Simulation summary

[HSE] α-quartz silicon(IV) oxide, carbon–tin defect pair (C_O–Sn_Si), charge +1, spin 1/2, about C1 symmetry, nucleus: O with 2 Si at 1.62 Å, 3.04 Å from the atom with the most spin (remark: this charge is never the stable one): net p spin on the atom (in its PAW sphere) = 0.004 electrons